First-principles data

Ta4Fe3 [P6/mmm] | r2SCAN with spin-orbit coupling, self-consistent | K (self-consistent r2SCAN+SOC) -2.342 MJ/m³ | MAE per magnetic atom (r2SCAN, self-consistent) -0.511 meV
CdMn2I6 [P-31m, no. 162] | r2SCAN with spin-orbit coupling, self-consistent | K (self-consistent r2SCAN+SOC) -0.14 MJ/m³ | MAE per magnetic atom (r2SCAN, self-consistent) -0.138 meV
KNi2S2 [I4/mmm, no. 139] | r2SCAN with spin-orbit coupling, self-consistent | K (self-consistent r2SCAN+SOC) 1.292 MJ/m³ | MAE per magnetic atom (r2SCAN, self-consistent) 0.363 meV
epsilon carbide (Fe3C) | r2SCAN with spin-orbit coupling, self-consistent | K (self-consistent r2SCAN+SOC) 1.29 MJ/m³ | MAE per magnetic atom (r2SCAN, self-consistent) 0.110 meV
Co2B [I4/mcm, no. 140] | r2SCAN with spin-orbit coupling, self-consistent | K (self-consistent r2SCAN+SOC) -2.07 MJ/m³ | MAE per magnetic atom (r2SCAN, self-consistent) -0.166 meV
MnNi6As [P4/mmm, no. 123] | r2SCAN with spin-orbit coupling, self-consistent | K (self-consistent r2SCAN+SOC) -0.18 MJ/m³ | MAE per magnetic atom (r2SCAN, self-consistent) -0.015 meV
Co2GaAl [Fm-3m, no. 225] | r2SCAN with spin-orbit coupling, self-consistent | K (self-consistent r2SCAN+SOC) 0.19 MJ/m³ | MAE per magnetic atom (r2SCAN, self-consistent) 0.028 meV